crystal & space group & method & E_f [eV/atom] \\
\hline
Sr2YSbO6 & P21/c & r2SCAN meta-GGA & -2.9 \\